Relaxed structures from a DFT study of Sn on C's site at the Lomer edge dislocation in C (Fd-3m)

They can include metastable forms and reference structures, such as a clean host or a free molecule. Learned potentials proposed many of the starting structures, and made any amorphous part.

The defect in the dipole's cell (C559Sn), relaxed in r2SCAN:
560
Lattice="12.608 -12.6352 -1.2587 12.6073 12.6352 1.2585 0 0 10.0687" pbc="T T T"
C 12.607 -11.257 -0.001
C 13.981 -10.368 -0.001
C 11.469 -10.322 0
C 12.908 -7.661 0
C 15.443 -7.683 0
C 7.977 -7.566 0
C 10.436 -7.627 0
C 11.686 -6.755 0
C 14.188 -6.767 0
C 16.747 -6.779 0
C 6.725 -6.734 0
C 9.224 -6.738 0
C 5.485 -4.228 0
C 7.966 -4.231 0
C 10.4 -4.132 -0.001
C 12.866 -4.07 -0.001
C 15.409 -4.032 0
C 18.011 -3.97 0
C 20.632 -3.969 0
C 6.726 -3.432 0
C 4.316 -3.298 0.001
C 9.137 -3.305 0
C 11.559 -3.192 -0.001
C 14.063 -3.149 -0.001
C 16.646 -3.089 0
C 22.001 -3.083 0.001
C 19.322 -2.997 0
C 7.527 -0.851 0
C 5.93 -0.843 0
C 9.952 -0.551 0
C 3.516 -0.521 0.005
C 12.466 -0.478 0
C 0.986 -0.449 0.005
C 15.001 -0.429 0
C 23.652 -0.398 0.008
C 17.608 -0.313 0
C 21.05 -0.306 0.001
C 12.468 -12.142 1.254
C 14.065 -9.476 1.258
C 11.559 -9.434 1.258
C 12.866 -8.556 1.258
C 15.41 -8.595 1.258
C 10.4 -8.495 1.258
C 6.724 -5.899 1.258
C 9.224 -5.892 1.258
C 11.686 -5.873 1.258
C 14.188 -5.86 1.258
C 16.748 -5.851 1.258
C 19.322 -5.847 1.258
C 5.472 -5.065 1.258
C 7.977 -5.066 1.258
C 10.436 -5.002 1.258
C 12.907 -4.966 1.258
C 15.443 -4.944 1.258
C 18.029 -4.904 1.258
C 6.726 -2.624 1.258
C 4.383 -2.429 1.258
C 9.071 -2.441 1.258
C 11.469 -2.3 1.258
C 13.979 -2.256 1.258
C 16.58 -2.185 1.258
C 22.068 -2.178 1.258
C 19.321 -2.072 1.258
C 5.643 -1.67 1.258
C 7.812 -1.678 1.258
C 3.328 -1.415 1.258
C 10.132 -1.438 1.258
C 12.606 -1.364 1.258
C 15.14 -1.312 1.258
C 23.514 -1.29 1.258
C 17.775 -1.191 1.258
C 20.881 -1.182 1.258
C 5.177 1.2 1.258
C 8.274 1.178 1.261
C 2.539 1.327 1.258
C 10.911 1.301 1.26
C 13.448 1.354 1.26
C 15.925 1.427 1.26
C 22.736 1.453 1.258
C 18.25 1.669 1.261
C 20.419 1.679 1.258
C 6.707 2.073 1.259
C 3.976 2.193 1.258
C 9.457 2.172 1.262
C 12.071 2.246 1.26
C 14.585 2.29 1.26
C 16.992 2.427 1.262
C 21.675 2.451 1.258
C 19.333 2.624 1.259
C 5.42 4.908 1.259
C 8.005 4.9 1.26
C 10.594 4.936 1.261
C 13.142 4.965 1.257
C 15.623 4.995 1.261
C 18.081 5.064 1.259
C 6.712 5.847 1.259
C 9.286 5.848 1.26
C 11.853 5.86 1.259
C 14.369 5.873 1.26
C 16.833 5.892 1.26
C 15.659 8.511 1.262
C 10.628 8.607 1.263
C 13.183 8.57 1.302
C 11.978 9.503 1.27
C 14.507 9.465 1.271
C 12.608 -11.26 2.515
C 13.981 -10.37 2.516
C 11.47 -10.326 2.516
C 12.908 -7.661 2.517
C 15.443 -7.684 2.516
C 7.977 -7.566 2.517
C 10.436 -7.627 2.517
C 11.686 -6.755 2.517
C 14.188 -6.767 2.517
C 16.747 -6.779 2.516
C 6.725 -6.734 2.516
C 9.224 -6.738 2.517
C 5.485 -4.229 2.516
C 7.966 -4.231 2.516
C 10.4 -4.133 2.517
C 12.866 -4.07 2.517
C 15.409 -4.032 2.516
C 18.011 -3.97 2.516
C 20.632 -3.969 2.515
C 6.726 -3.432 2.516
C 4.316 -3.298 2.515
C 9.137 -3.306 2.516
C 11.559 -3.192 2.517
C 14.063 -3.149 2.516
C 16.646 -3.089 2.516
C 22.001 -3.083 2.514
C 19.322 -2.997 2.516
C 7.526 -0.852 2.516
C 5.93 -0.843 2.516
C 9.952 -0.552 2.517
C 3.516 -0.521 2.511
C 12.466 -0.479 2.517
C 0.986 -0.449 2.511
C 15 -0.429 2.516
C 23.652 -0.398 2.508
C 17.609 -0.314 2.516
C 21.051 -0.306 2.515
C 5.006 0.32 2.514
C 8.444 0.304 2.516
C 2.401 0.443 2.513
C 11.053 0.418 2.517
C 13.589 0.467 2.516
C 16.105 0.54 2.516
C 22.556 0.568 2.511
C 18.537 0.843 2.516
C 20.134 0.851 2.516
C 6.713 2.998 2.517
C 4.04 3.096 2.517
C 9.393 3.08 2.517
C 11.985 3.144 2.517
C 14.495 3.186 2.517
C 16.923 3.298 2.517
C 21.743 3.312 2.517
C 19.333 3.433 2.517
C 5.403 3.975 2.517
C 8.023 3.966 2.517
C 10.631 4.027 2.517
C 13.184 4.068 2.517
C 15.657 4.127 2.517
C 18.092 4.229 2.517
C 20.572 4.235 2.517
C 16.832 6.741 2.517
C 9.289 6.78 2.517
C 11.854 6.772 2.517
C 14.367 6.76 2.517
C 15.62 7.636 2.517
C 8.008 7.731 2.517
C 10.596 7.69 2.517
C 13.141 7.676 2.517
C 12.064 10.399 2.516
C 14.595 10.357 2.516
C 13.452 11.293 2.516
C 13.183 8.57 3.731
C 12.469 -12.145 3.773
C 14.065 -9.478 3.775
C 11.56 -9.436 3.775
C 12.866 -8.557 3.775
C 15.409 -8.596 3.775
C 10.401 -8.497 3.775
C 6.727 -5.899 3.774
C 9.225 -5.892 3.775
C 11.687 -5.873 3.775
C 14.188 -5.86 3.775
C 16.746 -5.851 3.775
C 19.317 -5.848 3.774
C 5.475 -5.065 3.774
C 7.979 -5.066 3.775
C 10.437 -5.002 3.775
C 12.907 -4.966 3.775
C 15.442 -4.944 3.775
C 18.026 -4.904 3.774
C 6.727 -2.624 3.775
C 4.385 -2.428 3.772
C 9.071 -2.441 3.775
C 11.47 -2.3 3.775
C 13.979 -2.256 3.775
C 16.58 -2.185 3.775
C 22.066 -2.176 3.77
C 19.319 -2.072 3.774
C 5.644 -1.671 3.774
C 7.812 -1.677 3.775
C 3.337 -1.402 3.759
C 10.133 -1.438 3.775
C 12.606 -1.364 3.775
C 15.14 -1.312 3.775
C 23.505 -1.27 3.755
C 17.775 -1.192 3.775
C 20.88 -1.183 3.774
C 5.172 1.197 3.774
C 8.274 1.178 3.772
C 2.538 1.323 3.774
C 10.911 1.301 3.773
C 13.448 1.354 3.773
C 15.926 1.427 3.773
C 22.74 1.446 3.774
C 18.251 1.668 3.773
C 20.42 1.677 3.775
C 6.708 2.072 3.774
C 3.974 2.192 3.775
C 9.457 2.172 3.771
C 12.071 2.246 3.773
C 14.585 2.29 3.773
C 16.992 2.427 3.771
C 21.677 2.446 3.775
C 19.334 2.623 3.774
C 5.42 4.907 3.775
C 8.005 4.9 3.774
C 10.594 4.936 3.772
C 13.142 4.965 3.776
C 15.623 4.995 3.772
C 18.081 5.064 3.774
C 6.712 5.847 3.774
C 9.286 5.848 3.773
C 11.853 5.86 3.774
C 14.369 5.873 3.774
C 16.833 5.892 3.773
C 15.659 8.511 3.771
C 10.628 8.607 3.771
C 11.978 9.503 3.763
C 14.507 9.465 3.762
C 12.608 -11.262 5.034
C 13.981 -10.371 5.034
C 11.47 -10.327 5.034
C 12.908 -7.662 5.034
C 15.442 -7.684 5.033
C 7.981 -7.568 5.033
C 10.437 -7.628 5.033
C 11.687 -6.755 5.034
C 14.187 -6.768 5.034
C 16.744 -6.78 5.033
C 6.731 -6.736 5.033
C 9.227 -6.739 5.033
C 5.491 -4.229 5.032
C 7.968 -4.231 5.033
C 10.401 -4.132 5.034
C 12.866 -4.07 5.034
C 15.408 -4.032 5.034
C 18.006 -3.971 5.033
C 20.621 -3.971 5.032
C 6.728 -3.431 5.033
C 4.319 -3.299 5.032
C 9.138 -3.305 5.033
C 11.56 -3.192 5.034
C 14.063 -3.149 5.034
C 16.644 -3.089 5.033
C 21.999 -3.085 5.031
C 19.319 -2.997 5.032
C 7.525 -0.851 5.033
C 5.928 -0.844 5.034
C 9.952 -0.552 5.033
C 0.988 -0.452 5.03
C 3.508 -0.528 5.031
C 12.466 -0.478 5.033
C 15.001 -0.429 5.033
C 23.66 -0.407 5.03
C 17.609 -0.314 5.033
C 21.053 -0.308 5.033
C 5.003 0.318 5.034
C 8.444 0.306 5.033
C 2.399 0.44 5.033
C 11.053 0.419 5.033
C 13.589 0.468 5.033
C 16.105 0.541 5.033
C 22.56 0.56 5.033
C 18.536 0.844 5.033
C 20.134 0.85 5.033
C 6.711 2.996 5.032
C 4.039 3.095 5.033
C 9.386 3.068 5.024
C 11.982 3.135 5.03
C 14.498 3.179 5.03
C 16.93 3.288 5.024
C 21.744 3.31 5.033
C 19.336 3.431 5.032
C 5.4 3.973 5.033
C 8.017 3.961 5.03
C 10.612 4.001 5.019
C 13.183 4.06 5.032
C 15.673 4.106 5.019
C 18.096 4.225 5.03
C 20.574 4.233 5.033
C 16.837 6.74 5.031
C 9.28 6.776 5.03
C 11.843 6.772 5.028
C 14.377 6.761 5.025
C 15.626 7.635 5.028
C 8.002 7.73 5.031
C 10.59 7.689 5.027
C 13.152 7.702 4.964
C 12.042 10.437 5.003
C 14.625 10.394 5.006
C 13.458 11.308 5.022
C 13.222 8.775 6.026
C 14.53 9.51 6.235
C 11.979 9.563 6.232
C 12.468 -12.145 6.294
C 14.065 -9.478 6.292
C 11.56 -9.436 6.292
C 12.866 -8.557 6.292
C 15.409 -8.596 6.292
C 10.401 -8.497 6.292
C 6.742 -5.9 6.292
C 9.23 -5.892 6.292
C 11.687 -5.873 6.292
C 14.186 -5.86 6.292
C 16.741 -5.85 6.292
C 19.298 -5.847 6.292
C 5.502 -5.068 6.292
C 7.986 -5.066 6.292
C 10.439 -5.002 6.292
C 12.907 -4.966 6.292
C 15.439 -4.945 6.292
C 18.016 -4.906 6.292
C 6.726 -2.624 6.292
C 4.38 -2.433 6.292
C 9.071 -2.44 6.292
C 11.469 -2.3 6.292
C 13.979 -2.255 6.292
C 16.58 -2.185 6.292
C 22.074 -2.182 6.292
C 19.32 -2.074 6.292
C 5.641 -1.672 6.292
C 7.812 -1.677 6.292
C 3.324 -1.419 6.292
C 10.132 -1.437 6.292
C 12.606 -1.363 6.292
C 15.141 -1.312 6.292
C 23.521 -1.292 6.292
C 17.775 -1.191 6.292
C 20.885 -1.185 6.292
C 5.172 1.196 6.292
C 8.274 1.179 6.291
C 2.537 1.322 6.292
C 10.91 1.3 6.291
C 13.448 1.353 6.291
C 15.926 1.427 6.291
C 22.74 1.445 6.292
C 18.25 1.67 6.291
C 20.42 1.677 6.292
C 6.709 2.072 6.292
C 3.974 2.191 6.292
C 9.459 2.172 6.29
C 12.071 2.244 6.291
C 14.587 2.289 6.291
C 16.991 2.428 6.29
C 21.678 2.445 6.292
C 19.334 2.624 6.292
C 5.416 4.907 6.291
C 7.995 4.896 6.288
C 10.565 4.891 6.26
C 13.14 4.945 6.293
C 15.648 4.958 6.262
C 18.088 5.061 6.289
C 6.702 5.845 6.291
C 9.261 5.838 6.283
C 11.786 5.796 6.271
C 14.418 5.817 6.272
C 16.847 5.885 6.285
C 15.663 8.509 6.281
C 10.615 8.597 6.281
C 12.608 -11.26 7.552
C 13.981 -10.37 7.551
C 11.47 -10.325 7.551
C 12.908 -7.661 7.551
C 15.442 -7.684 7.551
C 7.98 -7.567 7.552
C 10.437 -7.627 7.551
C 11.687 -6.755 7.551
C 14.187 -6.767 7.551
C 16.744 -6.779 7.551
C 6.731 -6.736 7.552
C 9.226 -6.738 7.551
C 5.491 -4.229 7.552
C 7.968 -4.231 7.551
C 10.401 -4.132 7.551
C 12.866 -4.07 7.551
C 15.408 -4.032 7.551
C 18.006 -3.971 7.551
C 20.621 -3.97 7.552
C 6.728 -3.431 7.552
C 4.319 -3.299 7.553
C 9.138 -3.305 7.551
C 11.56 -3.191 7.551
C 14.063 -3.149 7.551
C 16.644 -3.089 7.551
C 21.999 -3.085 7.554
C 19.319 -2.997 7.552
C 7.526 -0.851 7.551
C 5.928 -0.844 7.551
C 9.952 -0.552 7.551
C 0.988 -0.452 7.555
C 3.508 -0.528 7.554
C 12.466 -0.478 7.551
C 15.001 -0.429 7.551
C 23.66 -0.407 7.555
C 17.609 -0.314 7.551
C 21.053 -0.308 7.551
C 5.004 0.318 7.551
C 8.444 0.306 7.551
C 2.399 0.44 7.552
C 11.053 0.419 7.551
C 13.589 0.468 7.551
C 16.106 0.541 7.551
C 22.56 0.56 7.551
C 18.536 0.844 7.551
C 20.134 0.851 7.551
C 6.712 2.997 7.551
C 4.039 3.095 7.551
C 9.389 3.071 7.551
C 11.982 3.133 7.551
C 14.499 3.177 7.551
C 16.927 3.291 7.551
C 21.744 3.31 7.551
C 19.335 3.432 7.551
C 5.4 3.974 7.551
C 8.018 3.963 7.551
C 10.619 4.004 7.551
C 13.184 4.054 7.551
C 15.667 4.11 7.551
C 18.095 4.227 7.551
C 20.574 4.233 7.551
C 11.557 6.561 7.551
C 14.611 6.567 7.551
C 16.885 6.74 7.551
C 9.214 6.78 7.551
C 15.683 7.612 7.551
C 7.967 7.725 7.551
C 10.496 7.65 7.551
Sn 13.083 7.673 7.551
C 12.082 10.413 7.551
C 14.595 10.367 7.551
C 13.455 11.299 7.551
C 12.467 -12.142 8.813
C 14.065 -9.476 8.81
C 11.559 -9.434 8.809
C 12.866 -8.556 8.809
C 15.41 -8.595 8.81
C 10.4 -8.495 8.809
C 6.727 -5.899 8.81
C 9.225 -5.892 8.81
C 11.687 -5.873 8.809
C 14.188 -5.86 8.81
C 16.746 -5.851 8.81
C 19.317 -5.848 8.811
C 5.475 -5.065 8.811
C 7.979 -5.066 8.81
C 10.437 -5.001 8.81
C 12.907 -4.966 8.81
C 15.442 -4.944 8.81
C 18.026 -4.904 8.81
C 6.727 -2.623 8.81
C 4.385 -2.428 8.813
C 9.071 -2.44 8.81
C 11.47 -2.3 8.81
C 13.979 -2.255 8.81
C 16.58 -2.185 8.81
C 22.066 -2.176 8.814
C 19.319 -2.072 8.81
C 5.645 -1.67 8.811
C 7.813 -1.676 8.81
C 3.337 -1.402 8.826
C 10.133 -1.437 8.81
C 12.606 -1.363 8.81
C 15.141 -1.312 8.81
C 23.505 -1.27 8.829
C 17.775 -1.191 8.81
C 20.88 -1.182 8.811
C 5.173 1.197 8.81
C 8.274 1.179 8.811
C 2.538 1.323 8.811
C 10.91 1.3 8.811
C 13.448 1.353 8.811
C 15.926 1.427 8.81
C 22.739 1.446 8.81
C 18.25 1.67 8.81
C 20.42 1.678 8.81
C 6.708 2.073 8.81
C 3.975 2.192 8.81
C 9.459 2.172 8.812
C 12.071 2.244 8.811
C 14.587 2.289 8.811
C 16.991 2.429 8.812
C 21.677 2.446 8.809
C 19.333 2.624 8.81
C 5.416 4.907 8.81
C 7.995 4.896 8.814
C 10.565 4.891 8.842
C 13.14 4.945 8.809
C 15.648 4.958 8.84
C 18.088 5.061 8.813
C 6.702 5.845 8.811
C 9.261 5.838 8.818
C 11.786 5.796 8.831
C 14.418 5.817 8.83
C 16.847 5.885 8.817
C 15.664 8.509 8.82
C 10.615 8.597 8.821
C 14.53 9.51 8.867
C 11.979 9.563 8.87
C 13.222 8.775 9.076
C 5.007 0.321 10.071
C 8.445 0.306 10.069
C 2.401 0.443 10.072
C 11.053 0.419 10.069
C 13.589 0.468 10.069
C 16.105 0.541 10.069
C 22.556 0.568 10.073
C 18.535 0.845 10.069
C 20.133 0.852 10.069
C 6.712 2.997 10.07
C 4.039 3.096 10.068
C 9.386 3.068 10.078
C 11.982 3.135 10.072
C 14.498 3.179 10.072
C 16.93 3.288 10.077
C 21.743 3.312 10.068
C 19.335 3.431 10.07
C 5.401 3.974 10.069
C 8.017 3.961 10.072
C 10.612 4.001 10.083
C 13.183 4.06 10.07
C 15.673 4.106 10.082
C 18.096 4.225 10.071
C 20.573 4.234 10.068
C 16.837 6.74 10.071
C 9.28 6.777 10.072
C 11.843 6.772 10.074
C 14.377 6.761 10.076
C 15.626 7.635 10.074
C 8.002 7.73 10.07
C 10.59 7.689 10.075
C 13.152 7.702 10.138
C 12.042 10.437 10.098
C 14.625 10.394 10.096
C 13.458 11.308 10.08
